| Compound | Space group | Case | Method | Remark | Net spin on the atom (in its Voronoi cell) [electrons] |
|---|---|---|---|---|---|
| monoclinic HfO2 | P21/c | pair made of a vacant oxygen site and a substitutional scandium impurity at the hafnium site (Va_O–Sc_Hf), charge +2, spin 1/2, on the O site with 3 Hf at a mean 2.08 Å, about C1 symmetry, nucleus: Sc with 6 O at 2.04 to 2.17 Å, part of the defect, 2.17 Å from the atom with the most spin | r2SCAN on HSE06 geometries | - | -0.011 |
| 4H-SiC | - | pair made of a substitutional gallium impurity at the silicon site and a substitutional fluorine impurity at the carbon site (Ga_Si–F_C), 4H polytype, charge +1, spin 1/2, on the hexagonal site of Si and the quasi-cubic site of C, about C1 symmetry, nucleus: Si with 4 C at 1.84 to 1.90 Å, 3.14 Å from the atom with the most spin | DD-PBE0 on HSE06 geometries | this charge is never the stable one | 0.016 |
| diamond cubic Si | Fd-3m | vacancy of Si next to interstitial Li, charge +1, spin 1, about C3v symmetry, nucleus: Si with 4 Si at 2.36 to 2.37 Å, 3.69 Å from the atom with the most spin, mean of 3 alike | PBEsol on HSE06 geometries | - | 0.032 |